{"compound": "wurtzite AlN", "space_group": "P63mc", "system": "Co on Al's site, charge -1, spin 3/2, about C3v symmetry, nucleus: N with 3 Al at 1.84 to 1.86 Å and 1 Co at 2.02 Å, 2.02 Å from the atom with the most spin, mean of 3 alike", "method": "HSE06", "isotropic hyperfine parameter A_iso of ¹⁴N [MHz]": 3.35, "dipolar hyperfine coupling T of ¹⁴N (A∥ = A_iso + 2T) [MHz]": 0.74, "¹⁴N nuclear quadrupole coupling constant [MHz]": 0.21, "EFG asymmetry parameter η": 0.52, "net spin within the atom's Voronoi cell [electrons]": 0.060, "site-projected net spin of s character (PAW sphere) [electrons]": 0.004}